Ni3Al7 (space group Im-3m); PBEsol, Reuss's bound at 300 K; Reuss lower bound on the bulk modulus at room temperature from GGA-PBEsol: 117.8 GPa
RbErO2 (space group R-3m); PBEsol, Reuss's bound at 300 K; Reuss lower bound on the bulk modulus at room temperature from GGA-PBEsol: 86 GPa
diyttrium trisulfide (space group R-3c); PBEsol, Reuss's bound at 300 K; Reuss lower bound on the bulk modulus at room temperature from GGA-PBEsol: 74 GPa
zinc-blende cadmium(II) selenide (space group F-43m); PBEsol, Reuss's bound at 300 K; Reuss lower bound on the bulk modulus at room temperature from GGA-PBEsol: 51 GPa; vs measured: CdSe (P63mc): bulk modulus 53 GPa
ScNbGaC (space group P-6m2); PBEsol, Reuss's bound at 300 K; Reuss lower bound on the bulk modulus at room temperature from GGA-PBEsol: 134 GPa
DyMg5CuAg3 (space group R3m); PBEsol, Reuss's bound at 300 K; Reuss lower bound on the bulk modulus at room temperature from GGA-PBEsol: 57.7 GPa
SrGd2B2N4 (space group Immm); PBEsol, Reuss's bound at 300 K; Reuss lower bound on the bulk modulus at room temperature from GGA-PBEsol: 129.9 GPa
tantalum(II) oxide (space group Pm-3m); PBEsol, Reuss's bound at 300 K; Reuss lower bound on the bulk modulus at room temperature from GGA-PBEsol: 275 GPa